We ran r²SCAN+rVV10 on the (0001) surface of Li2PbCl6 [P-31m] and found that its ionization potential (semilocal DFT) is 8.38 eV and its electron affinity (semilocal DFT) is 6.48 eV. When the (0001) surface plane of boron nitride [No. 194] is calculated with r²SCAN+rVV10, the ionization potential (semilocal DFT) is 5.69 eV and the electron affinity (semilocal DFT) is 1.63 eV. In the lab, BN (cubic, F-43m) shows an electron affinity of -0.3 eV. When the (001) surface plane of lithium chlorate [No. 12] is calculated with r²SCAN+rVV10, the ionization potential (semilocal DFT) is 7.12 eV and the electron affinity (semilocal DFT) is 1.17 eV. When the (0001) surface plane of CuAlP₂S₆ [No. 147] is calculated with r²SCAN+rVV10, the ionization potential (semilocal DFT) is 6.46 eV and the electron affinity (semilocal DFT) is 4.00 eV. We ran r²SCAN+rVV10 on the (001) surface plane of TlPb₂O₂Br [No. 129] and found that its ionization potential (semilocal DFT) is 3.49 eV and its electron affinity (semilocal DFT) is 2.43 eV. When the (0001) surface plane of ZnGaTeI [No. 164] is calculated with r²SCAN+rVV10, the ionization potential (semilocal DFT) is 4.50 eV and the electron affinity (semilocal DFT) is 3.26 eV. We ran r²SCAN on the (001) surface of HgBeGeS4 [I-4] and found that its ionization potential (semilocal DFT) is 6.77 eV and its electron affinity (semilocal DFT) is 4.77 eV. When the (100) surface plane of PbZrSi₂O₈ [No. 51] (against: GaN) is calculated with r²SCAN+rVV10, the ionization potential (semilocal DFT) is 8.18 eV and the electron affinity (semilocal DFT) is 6.28 eV. When the (110) surface plane of 3C-carborundum [No. 216] is calculated with r²SCAN+rVV10, the ionization potential (semilocal DFT) is 6.24 eV and the electron affinity (semilocal DFT) is 4.56 eV. Experiment gives SiC (3C, F-43m) an electron affinity of 3.8 eV. Experiment gives SiC (cubic, F-43m) an ionisation energy of 7 eV (photoemission threshold). When the (0001) surface plane of LiGaP₂S₆ [No. 149] is calculated with r²SCAN+rVV10, the ionization potential (semilocal DFT) is 6.49 eV and the electron affinity (semilocal DFT) is 4.66 eV. We ran r²SCAN+rVV10 on the (100) surface plane of ZnInAlSe₄ [No. 82] and found that its ionization potential (semilocal DFT) is 6.92 eV and its electron affinity (semilocal DFT) is 4.95 eV. We ran r²SCAN+rVV10 on the (001) surface plane of VO₂(NO₃) [No. 11] and found that its ionization potential (semilocal DFT) is 8.69 eV and its electron affinity (semilocal DFT) is 6.77 eV. We ran r²SCAN+rVV10 on the (010) surface plane of Pb₂Ti₇SnO₂₀ [No. 35] and found that its ionization potential (semilocal DFT) is 7.45 eV and its electron affinity (semilocal DFT) is 5.89 eV. When the (010) surface plane of NeAs₄XeO₆ [No. 8] is calculated with r²SCAN+rVV10, the ionization potential (semilocal DFT) is 6.36 eV and the electron affinity (semilocal DFT) is 1.70 eV. When the (0001) surface of CdSnP2S6 [P-31c] is calculated with r²SCAN, the ionization potential (semilocal DFT) is 5.81 eV and the electron affinity (semilocal DFT) is 3.79 eV. We ran r²SCAN+rVV10 on the (011̄2) surface plane of delafossite copper(I) gallium oxide [No. 166] and found that its ionization potential (semilocal DFT) is 5.11 eV and its electron affinity (semilocal DFT) is 3.74 eV. We ran r²SCAN+rVV10 on the (112) surface of LiGaGeO4 [P4122] and found that its ionization potential (semilocal DFT) is 7.57 eV and its electron affinity (semilocal DFT) is 3.92 eV. We ran r²SCAN+rVV10 on the (112) surface plane of HgGa₂SeS₃ [No. 1] and found that its ionization potential (semilocal DFT) is 6.63 eV and its electron affinity (semilocal DFT) is 4.71 eV. We ran r²SCAN+rVV10 on the (001) surface of Mo2O5Cl2 [P-1] and found that its ionization potential (semilocal DFT) is 8.54 eV and its electron affinity (semilocal DFT) is 6.66 eV. We ran r²SCAN+rVV10 on the (010) surface of WO3 [Pnma] and found that its ionization potential (semilocal DFT) is 9.01 eV and its electron affinity (semilocal DFT) is 7.32 eV. Experimentally, WO3 (P21/c) has an electron affinity of 6.4 eV. We ran r²SCAN+rVV10 on the (110) surface of cubic BAs [F-43m] and found that its ionization potential (semilocal DFT) is 5.18 eV and its electron affinity (semilocal DFT) is 3.87 eV. We ran r²SCAN+rVV10 on the (010) surface plane of titanium(IV) oxybromide [No. 44] and found that its ionization potential (semilocal DFT) is 7.09 eV and its electron affinity (semilocal DFT) is 5.41 eV. We ran r²SCAN+rVV10 on the (0001) surface plane of AlGeSe [No. 164] and found that its ionization potential (semilocal DFT) is 4.55 eV and its electron affinity (semilocal DFT) is 3.37 eV. We ran r²SCAN+rVV10 on the (101) surface plane of SnGe₂O₆ [No. 136] and found that its ionization potential (semilocal DFT) is 8.10 eV and its electron affinity (semilocal DFT) is 6.00 eV. When the (100) surface plane of magnesium indium selenide [No. 82] is calculated with r²SCAN, the ionization potential (semilocal DFT) is 6.95 eV and the electron affinity (semilocal DFT) is 5.06 eV. We ran r²SCAN+rVV10 on the (201̄) surface plane of InCrO₄Cl [No. 12] and found that its ionization potential (semilocal DFT) is 8.25 eV and its electron affinity (semilocal DFT) is 5.71 eV. When the (0001) surface plane of Bi₂Hg₅Si₄F₃₆ [No. 147] is calculated with r²SCAN+rVV10, the ionization potential (semilocal DFT) is 10.69 eV and the electron affinity (semilocal DFT) is 7.73 eV. When the (0001) surface plane of LaSeI [No. 166] is calculated with r²SCAN+rVV10, the ionization potential (semilocal DFT) is 6.17 eV and the electron affinity (semilocal DFT) is 3.49 eV. When the (001) surface plane of ZrSn₅S₁₂ [No. 10] is calculated with r²SCAN+rVV10, the ionization potential (semilocal DFT) is 6.54 eV and the electron affinity (semilocal DFT) is 5.67 eV. We ran r²SCAN+rVV10 on the (110) surface plane of indium tellurate [No. 136] and found that its ionization potential (semilocal DFT) is 8.11 eV and its electron affinity (semilocal DFT) is 6.71 eV. When the (110) surface plane of Li₂OsO₅ [No. 107] is calculated with r²SCAN+rVV10, the ionization potential (semilocal DFT) is 7.12 eV and the electron affinity (semilocal DFT) is 5.77 eV. We ran r²SCAN+rVV10 on the (110) surface plane of chalcopyrite CuBTe₂ and found that its ionization potential (semilocal DFT) is 4.55 eV and its electron affinity (semilocal DFT) is 3.31 eV.